Calculated properties

crystal & symmetry & case & functional & remark & surface energy σ [J m-2] \\
\hline
SrAgCu & I-4m2 & (100) surface, 8.5 Å film & r2SCAN meta-GGA & - & 0.81 \\
LuNbO4 & C2/m & (110) surface, 11.3 Å film & HSE06 hybrid DFT & - & 0.61 \\
Ti7Mn2 & C2/m & (001) surface, 17.9 Å film & HSE06 hybrid DFT & doubtful: it includes the strain energy of another functional's geometry & 2.07 \\
Ir$_{2}$Rh$_{7}$ & P$\bar{3}$1m, trigonal & (11$\bar{2}$0) slab, 9.3 Å thin film & PET-OMat-S (machine-learned potential) & - & 2.40 \\
Sr$_{3}$InAlSi$_{2}$ & Imm2, orthorhombic & (010) slab, 11.9 Å thin film & HSE06 hybrid DFT & doubtful: it includes the strain energy of another functional's geometry & 0.83 \\
FrLuSe2 & R-3m & (11-20) surface, 6.2 Å film & r2SCAN meta-GGA & - & 0.54 \\
MgPbSSe & P$\bar{6}$m2, hexagonal & (11$\bar{2}$0) slab, 8.0 Å thin film & SCAN & doubtful: it includes the strain energy of another functional's geometry & 0.27 \\
CaSc$_{4}$Ga$_{5}$ & P4/mmm, tetragonal & (110) slab, 4.8 Å thin film & DFT (PBEsol) & - & 1.16 \\